With MACE-MPA-0 (machine-learned potential), we obtain for cubic Ga6Sr4O12Te in I-43m a V/N of 20.1 Å3/atom.

Calculations on Sr4YSc7O16 in Pm (at 4 GPa) with PBEsol yield a theoretical E_gap of 3.44 eV.

With PBEsol, we obtain for ZrTaSi in I4/mmm an orientationally averaged ρλ figure of merit of 14.53 10⁻¹⁶ Ω m², a product of resistivity and electron mean free path in the ab plane of 12.75 10⁻¹⁶ Ω m², a ρ0 × λ (∥ c) of 20.17 10⁻¹⁶ Ω m², an energy relative to the P4/nmm phase of -6.33 meV atom⁻¹ and a Poisson's ratio from the Hill-averaged bulk and shear moduli of 0.324.

With LDA, we obtain for Ti2TaMo3 in Cmmm (+1% uniaxial strain along [100]) a V/N of 15.4 Å3/atom.